Calculated properties

formula	symmetry	functional	K_0 [GPa]
PdPtAgGa	I4/mmm	SevenNet-l3i5 (machine-learned potential)	144
hexagonal La2TeS	P63/mmc	GGA-PBEsol	73
monoclinic Ga2InBAsP3	Cm	GGA-PBEsol	84
cubic SnSc3O	Pm-3m	r²SCAN	108